Simulation summary

r2SCAN+U shifted to the HSE06 gap run on AgMo2O2(PO4)(P2O7) (P2_1/c) finished: static index of refraction (electronic only) = 1.88, electronic contribution to the dielectric constant = 3.53, real refractive index (589 nm) = 1.93, long-wavelength refractive-index anisotropy = 0.100, optical birefringence at 589 nm = 0.115, Abbe number V_d = 19
r2SCAN+rVV10 shifted to the HSE06 gap run on Cs4GeSiS6 (Cm) finished: static index of refraction (electronic only) = 1.93, electronic contribution to the dielectric constant = 3.72, real refractive index (589 nm) = 1.99, long-wavelength refractive-index anisotropy = 0.105, optical birefringence at 589 nm = 0.124, Abbe number V_d = 23
r2SCAN shifted to the HSE06 gap run on KCrP2O5S2 (C2) finished: static index of refraction (electronic only) = 1.75, electronic contribution to the dielectric constant = 3.05, real refractive index (589 nm) = 1.78, long-wavelength refractive-index anisotropy = 0.112, optical birefringence at 589 nm = 0.143, Abbe number V_d = 26
r2SCAN+rVV10 shifted to the HSE06 gap run on RbPuBrCl3 (C2/m) finished: static index of refraction (electronic only) = 1.74, electronic contribution to the dielectric constant = 3.02, real refractive index (589 nm) = 1.77, long-wavelength refractive-index anisotropy = 0.032, optical birefringence at 589 nm = 0.041, Abbe number V_d = 34